Within PBE, the Ag_Cu defect in copper gallium telluride (CuGaTe2) (R-3m) (1 in every 7 substituted) is found to have a unit-cell edge length a of 4.058 angstrom, a lattice constant c of 19.74 angstrom, an average of the 6 shortest interatomic distances from the doping site of 2.902 angstrom and a relative change in volume per atom of 1.346 %. Within r2SCAN, the Ti_Hf[0] defect in HfN3TiZr (Imm2) (30-site supercell, all Δμ = 0 relative to the elemental phases) (remark: doubtful) is found to have a formation energy E_f of 0.04 eV. The (001) surface of CoNiSi (Pnma) (10.5 Å film) was studied in PBE, where its DOS near E_F (about ±0.2 eV) equals 0.993 states/eV per atom. A (110) film of AgCdLi2 (~9 Å thick, outermost Ag replaced by Hg) was studied in r2SCAN, where its work function φ equals 3.86 eV. Within LAK, the (0001) facet of Ag3AuS2 (R32) (film 11.0 angstroms in thickness) is found to have an E_vac − E_CBM of 4.86 eV. Within PBEsol, AgPt (P4/mmm) is found to have an arithmetic mean of the Voigt and Reuss shear moduli of 50.74 GPa, a Young's modulus E in the Hill approximation of 139.8 GPa, a Poisson's ratio ν_H in the Hill approximation of 0.378, a longitudinal sound speed in the polycrystalline material of 4.018 km/s, a v_t (polycrystal) of 1.780 km/s and a θ_D from the mean sound velocity of 238.8 K. The Ge_Si[0] defect (site 4 of 13) in GeSi13 (Cm) (42-atom simulation cell, Si-rich chemical potentials) was studied in PET-MAD-S 1.6 (machine-learned potential), where its formation energy E_f equals -0.01 eV. Within LDA, the V_Se[0] defect (site 1 of 4) in NbSe8W3 (Pmm2) (24-site supercell, all Δμ = 0 relative to the elemental phases) (remark: doubtful: it includes the strain energy of another functional's geometry) is found to have a formation energy E_f of 3.65 eV. The N_O defect (site 9 of 10) in NbO10Ta2V (Pm) (dopant: N, 10%) was studied in LAK (remark: doubtful), where its calculated largest gap near E_F equals 0.692 eV. Within PBE+D3(BJ), a sheet of ILiO4 (I41/a) (1-layer) is found to have a hole effective mass (harmonic mean over directions) of 2.734 m_e. Within HSE06, the (11-20) facet of AlAsGaSb (P3m1) (film 8.4 angstroms in thickness) is found to have an E_vac − E_VBM of 5.44 eV. Within SevenNet-l3i5+D3(BJ) (machine-learned potential), the V_S[0] defect (site 3 of 3) in Mo2S3Se (P3m1) (24-site supercell, all Δμ = 0 relative to the elemental phases) is found to have a formation energy E_f of 3.13 eV.